Calculated properties

* WAl5 [P6322]: DFT (r2SCAN) mean on site force constant (W) 237 N/m, mean on site force constant (Al) 136 N/m
* CuYSrSe2S [Cmcm, orthorhombic]: DFT (r2SCAN) mean on site force constant (Sr) 58 N/m, mean on site force constant (Y) 128 N/m, mean on site force constant (Cu) 55 N/m, mean on site force constant (Se) 99 N/m, mean on site force constant (S) 112 N/m
* CuY2Ge4O12 [P-1, triclinic]: DFT (r2SCAN) mean on site force constant (Y) 239 N/m, mean on site force constant (Cu) 206 N/m, mean on site force constant (Ge) 582 N/m, mean on site force constant (O) 268 N/m
* defect chalcopyrite Ga2ZnS4 [I-4, tetragonal]: DFT (r2SCAN) mean on site force constant (Zn) 108 N/m, mean on site force constant (Ga) 187 N/m, mean on site force constant (S) 157 N/m
* Ba2HfO2S2 [I4/mmm]: DFT (r2SCAN) mean on site force constant (Ba) 104 N/m, mean on site force constant (Hf) 233 N/m, mean on site force constant (O) 120 N/m, mean on site force constant (S) 111 N/m
* PtEuGe3 [I4mm, tetragonal]: DFT (r2SCAN) mean on site force constant (Eu) 59 N/m, mean on site force constant (Pt) 173 N/m, mean on site force constant (Ge) 117 N/m
* α-Cr2O3: r2SCAN+U mean on site force constant (Cr) 355 N/m, mean on site force constant (O) 253 N/m
* SnBeAg2Se4 [I-4, tetragonal]: r2SCAN+rVV10 mean on site force constant (Ag) 50 N/m, mean on site force constant (Be) 108 N/m, mean on site force constant (Sn) 188 N/m, mean on site force constant (Se) 129 N/m
* CrB4 [Pnnm]: DFT (r2SCAN) mean on site force constant (Cr) 452 N/m, mean on site force constant (B) 278 N/m
* CaGeP2O8 [C2/c, monoclinic]: DFT (r2SCAN) mean on site force constant (Ca) 93 N/m, mean on site force constant (Ge) 458 N/m, mean on site force constant (P) 1033 N/m, mean on site force constant (O) 370 N/m
* Y6Ca2BaO12 [P-6, hexagonal]: DFT (r2SCAN) mean on site force constant (Ba) 95 N/m, mean on site force constant (Ca) 108 N/m, mean on site force constant (Y) 250 N/m, mean on site force constant (O) 144 N/m
* Ho2O2Se [P-3m1, trigonal]: DFT (r2SCAN) mean on site force constant (Ho) 217 N/m, mean on site force constant (O) 171 N/m, mean on site force constant (Se) 121 N/m